Calculated properties

We ran GGA-PBE on a Te atom occupying an I lattice site (3-fold site) in strontium iodide SrI₂ (Pnma) (1/16 substitution) (remark: doubtful) and found that its largest local magnetic moment (spin contribution) is 0.332 μB.

When Pd₆SiGe₂ (P-6) is calculated with LDA (VWN) (remark: doubtful: it includes the strain energy of another functional's geometry), the mixing enthalpy with respect to P-62m Pd₂Si and P-62m Pd₂Ge is 5.963 meV per atom.

When Ga substituting for Si (site 4 of 5) in SiGe (Cm) (1 in 15) is calculated with GGA-PBEsol, the lattice parameter along the a axis is 6.832 Å, the b-axis lattice constant is 3.948 Å, the c-axis lattice parameter is 16.15 Å, the mean distance between the dopant and its 4 nearest neighbours is 2.423 Å and the atomic volume change ΔΩ/Ω0 is 0.526 %.

When a thin (001)-oriented layer of hafnium oxide HfO₂ (~8 Å thick) is calculated with GGA-PBE, the valence band maximum below the vacuum level is 5.21 eV.

We ran GGA-PBEsol on an In₅PAs₄(11-20) slab (R3m) (film 4.3 angstroms in thickness) and found that its valence band maximum below the vacuum level is 5.15 eV.

We ran GGA-PBE on the (100) facet of cadmium zinc oxide CdZn₂O₃ (C2) (film 15.3 angstroms in thickness) and found that its valence band maximum below the vacuum level is 5.63 eV.

We ran GGA-PBE on a Te atom occupying a P lattice site in Y₂PCl₃ (P4/mmm) (1/4 substitution) (remark: doubtful: it includes the strain energy of another functional's geometry) and found that its substitutional energy is -0.94 eV.

When the tantalum palladium selenide Ta₂PdSe₆ (C2/m) is calculated with rev-vdW-DF2, the mean atomic volume is 22.2 Å^3/atom.

We ran r²SCAN on a C atom occupying a N lattice site in tantalum molybdenum nitride TaMoN (P4/nmm) (1/8 substitution) and found that its average DOS within approximately ±0.4 eV of the Fermi level is 0.247 states/eV per atom.

We ran r²SCAN on InGa₃AlPAs₄ (Cm) and found that its directionally averaged hole effective mass (harmonic mean) is 0.324 m0 and its mixing enthalpy with respect to Imm2 Ga₄AlPAs₄ and Imm2 In₄AlPAs₄ is 10.29 meV per atom.

We ran PET-OMAD-S (machine-learned potential) on In₃GaPSb₃ (Pmm2) and found that its mean atomic volume is 30.6 Å^3/atom.

We ran PBE+D3(BJ) on the (100) surface of K4OI2 (I4/mmm) (8.0 Å film) (remark: doubtful: it includes the strain energy of another functional's geometry) and found that its surface energy per unit area is 0.33 J/m².